DFT results

Crystal & Symmetry & System & Method & Result & expt. \\
\hline
Zr6C3N2 & C2/m & - & r²SCAN & crystal density 6.652 g/cm³; mean nearest-neighbor separation 2.247 Å; a-axis lattice constant 5.736 Å; lattice parameter b 9.911 Å; cell length c 5.701 Å; conventional unit-cell parameter β 109.6 ° & - \\
Pd7Au & C2/m & - & PBEsol & crystal density 13.14 g/cm³; mean nearest-neighbor separation 2.742 Å; a-axis lattice constant 18.76 Å; lattice parameter b 2.751 Å; cell length c 4.770 Å; conventional unit-cell parameter β 104.6 ° & - \\
tetragonal CaZn2WAs4 & I-42m, No. 121 & - & r²SCAN & crystal density 5.355 g/cm³; mean nearest-neighbor separation 2.472 Å; a-axis lattice constant 6.122 Å; cell length c 10.83 Å; mean bond length between the Ca site and its 4 nearest neighbours 2.869 Å & - \\
PbHg2MgTe4 & I-4 & - & HSE06 & crystal density 6.254 g/cm³; mean nearest-neighbor separation 2.868 Å; a-axis lattice constant 6.732 Å; cell length c 13.39 Å; mean bond length between the Pb site and its 4 nearest neighbours 3.129 Å & - \\
monoclinic V2PtS4Se2 & C2/m, No. 12 & - & r²SCAN+D3(BJ) & crystal density 5.722 g/cm³; mean nearest-neighbor separation 2.360 Å; a-axis lattice constant 12.38 Å; lattice parameter b 3.395 Å; cell length c 8.309 Å; conventional unit-cell parameter β 104.2 ° & - \\
monoclinic Hf2ZrSnS8 & C2/m, No. 12 & - & r²SCAN+rVV10 & crystal density 4.995 g/cm³; mean nearest-neighbor separation 2.552 Å; a-axis lattice constant 11.81 Å; lattice parameter b 7.311 Å; cell length c 8.662 Å; conventional unit-cell parameter β 133.0 ° & - \\
monoclinic ordered LaYP0.5Sb0.5Bi & P2/m, No. 10 & - & r²SCAN & crystal density 6.753 g/cm³; mean nearest-neighbor separation 3.105 Å; a-axis lattice constant 7.763 Å; lattice parameter b 4.437 Å; cell length c 7.783 Å; conventional unit-cell parameter β 109.7 ° & - \\
AgAlTeSe & Pm & - & r²SCAN & crystal density 5.074 g/cm³; mean nearest-neighbor separation 2.503 Å; a-axis lattice constant 6.043 Å; lattice parameter b 4.261 Å; cell length c 8.679 Å; conventional unit-cell parameter β 90.79 ° & - \\
hexagonal RuZn2Ge & P63/mmc, No. 194 & - & r²SCAN & crystal density 8.237 g/cm³; mean nearest-neighbor separation 2.483 Å; a-axis lattice constant 4.097 Å; cell length c 8.445 Å; mean bond length between the Ru site and its 11 nearest neighbours 2.676 Å & - \\
orthorhombic Rh2Ni2MgIn3 & Fmmm, No. 69 & - & r²SCAN & crystal density 9.263 g/cm³; mean nearest-neighbor separation 2.712 Å; a-axis lattice constant 6.201 Å; lattice parameter b 8.900 Å; cell length c 8.990 Å; mean interatomic distance between magnesium and its 8 nearest neighbouring atoms 2.721 Å & - \\
tetragonal Ta2PdRh3Al2 & I4mm, No. 107 & - & r²SCAN & crystal density 11.87 g/cm³; mean nearest-neighbor separation 2.621 Å; a-axis lattice constant 4.057 Å; cell length c 14.13 Å; mean interatomic distance between rhodium and its 13 nearest neighbouring atoms 2.779 Å; mean interatomic distance between palladium and its 13 nearest neighbouring atoms 2.798 Å & - \\
rhombohedral SrSb2Sc2O7 & R32, No. 155 & - & r²SCAN & crystal density 3.997 g/cm³; mean nearest-neighbor separation 2.001 Å; a-axis lattice constant 5.669 Å; cell length c 23.87 Å; mean bond length between the Sb site and its 3 nearest neighbours 1.964 Å & - \\
monoclinic BaGaNbO5 & C2/c, No. 15 & - & r²SCAN & crystal density 5.449 g/cm³; mean nearest-neighbor separation 1.978 Å; a-axis lattice constant 7.076 Å; lattice parameter b 9.463 Å; cell length c 7.559 Å; conventional unit-cell parameter β 113.8 ° & - \\
triclinic ordered Zn0.25Cd0.75AsP & P1, No. 1 & - & HSE06 & crystal density 4.983 g/cm³; mean nearest-neighbor separation 2.402 Å; a-axis lattice constant 5.893 Å; lattice parameter b 6.037 Å; cell length c 8.705 Å; mean interatomic distance between cadmium and its 4 nearest neighbouring atoms 2.673 Å & - \\
orthorhombic Cs2SI3ClBr2 & Fmm2, No. 42 & - & r²SCAN & crystal density 4.187 g/cm³; mean nearest-neighbor separation 2.873 Å; a-axis lattice constant 10.80 Å; lattice parameter b 11.34 Å; cell length c 11.31 Å; average Cl nearest-neighbor distance 2.413 Å & - \\
orthorhombic ordered Sc0.75Al0.25N & Amm2, No. 38 & - & HSE06 & crystal density 3.282 g/cm³; mean nearest-neighbor separation 1.995 Å; a-axis lattice constant 3.397 Å; lattice parameter b 8.210 Å; cell length c 7.904 Å; mean interatomic distance between aluminum and its 4 nearest neighbouring atoms 1.946 Å & - \\
hexagonal Ti6InBi & P-6m2, No. 187 & - & r²SCAN & crystal density 6.948 g/cm³; mean nearest-neighbor separation 2.911 Å; a-axis lattice constant 5.930 Å; cell length c 4.795 Å; mean interatomic distance between indium and its 12 nearest neighbouring atoms 2.967 Å; mean interatomic distance between bismuth and its 12 nearest neighbouring atoms 2.969 Å & - \\
tetragonal Zr3Au2Cd & P4/mmm, No. 123 & - & r²SCAN & crystal density 10.75 g/cm³; mean nearest-neighbor separation 2.998 Å; a-axis lattice constant 3.066 Å; cell length c 12.82 Å; mean bond length between the Cd site and its 12 nearest neighbours 3.124 Å & - \\
tetragonal MnMo3Co4 & I4/mmm, No. 139 & - & PBEsol & crystal density 10.03 g/cm³; mean nearest-neighbor separation 2.567 Å; a-axis lattice constant 5.142 Å; cell length c 7.246 Å; mean interatomic distance between molybdenum and its 12 nearest neighbouring atoms 2.568 Å; mean interatomic distance between manganese and its 12 nearest neighbouring atoms 2.568 Å & - \\
monoclinic ordered ZrPtSTe1.5Se1.5 & Cm, No. 8 & - & r²SCAN+D3(BJ) & crystal density 7.277 g/cm³; mean nearest-neighbor separation 2.552 Å; a-axis lattice constant 12.25 Å; lattice parameter b 7.461 Å; cell length c 8.694 Å; conventional unit-cell parameter β 133.8 ° & - \\
trigonal YGa4AlAs6 & P3m1, No. 156 & - & r²SCAN & crystal density 4.784 g/cm³; mean nearest-neighbor separation 2.488 Å; a-axis lattice constant 4.056 Å; cell length c 20.57 Å; mean first-shell distance at the As site 2.503 Å & - \\
triclinic MnPtS4 & P-1, No. 2 & - & rVV10 & crystal density 5.568 g/cm³; mean nearest-neighbor separation 2.380 Å; a-axis lattice constant 3.514 Å; lattice parameter b 6.059 Å; cell length c 6.336 Å; mean bond length between the S site and its 3 nearest neighbours 2.401 Å & - \\
orthorhombic ordered Ga1.5Al0.5AsBi & Pmm2, No. 25 & - & r²SCAN & crystal density 6.139 g/cm³; mean nearest-neighbor separation 2.562 Å; a-axis lattice constant 4.246 Å; lattice parameter b 4.249 Å; cell length c 12.05 Å; mean bond length between the Bi site and its 4 nearest neighbours 2.693 Å & - \\
monoclinic Pb4AtI7 & Cm, No. 8 & - & r²SCAN+rVV10 & crystal density 6.246 g/cm³; mean nearest-neighbor separation 3.242 Å; a-axis lattice constant 29.47 Å; lattice parameter b 4.568 Å; cell length c 7.903 Å; conventional unit-cell parameter β 105.6 ° & - \\
tetragonal NbAu3 & P4/nmm, No. 129 & - & r²SCAN & crystal density 15.97 g/cm³; mean nearest-neighbor separation 2.863 Å; a-axis lattice constant 3.481 Å; cell length c 11.73 Å; mean bond length between the Nb site and its 9 nearest neighbours 2.870 Å & - \\
trigonal Ta2Ti4C3 & P3m1, No. 156 & - & r²SCAN & crystal density 8.140 g/cm³; mean nearest-neighbor separation 2.137 Å; a-axis lattice constant 3.068 Å; cell length c 14.75 Å; mean bond length between the Ti site and its 3 nearest neighbours 2.127 Å & - \\
tetragonal Mn2P & I4/mcm, No. 140 & - & r²SCAN & crystal density 7.369 g/cm³; mean nearest-neighbor separation 2.264 Å; a-axis lattice constant 5.139 Å; cell length c 4.807 Å; mean bond length between the P site and its 10 nearest neighbours 2.292 Å & Mn2P (Fe2P type, P-62m): density = 6.32 g/cm³ \\
LuSH & P-6m2 & - & r²SCAN & crystal density 8.232 g/cm³; mean nearest-neighbor separation 2.329 Å; a-axis lattice constant 3.638 Å; cell length c 3.661 Å; mean bond length between the Lu site and its 3 nearest neighbours 2.100 Å & - \\
monoclinic In6TeS5 & Cm, No. 8 & - & r²SCAN+D3(BJ) & crystal density 4.764 g/cm³; mean nearest-neighbor separation 2.553 Å; a-axis lattice constant 6.833 Å; lattice parameter b 11.83 Å; cell length c 8.725 Å; conventional unit-cell parameter β 105.2 ° & - \\
trigonal In2Al2NSb3 & P3m1, No. 156 & - & r²SCAN & crystal density 5.078 g/cm³; mean nearest-neighbor separation 2.487 Å; a-axis lattice constant 4.222 Å; cell length c 14.04 Å; mean bond length between the Sb site and its 4 nearest neighbours 2.685 Å & - \\
monoclinic K4SnPbSe2Te2 & Pm, No. 6 & - & r²SCAN & crystal density 3.674 g/cm³; mean nearest-neighbor separation 2.967 Å; a-axis lattice constant 9.303 Å; lattice parameter b 4.525 Å; cell length c 9.855 Å; conventional unit-cell parameter β 102.7 ° & - \\
orthorhombic RbHS & Cmcm, No. 63 & 4.5 GPa & r²SCAN & crystal density 3.237 g/cm³; mean nearest-neighbor separation 1.850 Å; shortest Rb–neighbor distance in the first coordination shell 2.871 Å; maximum distance from Rb to its first-shell neighbors 3.394 Å; relative volume variation -21.99 % & - \\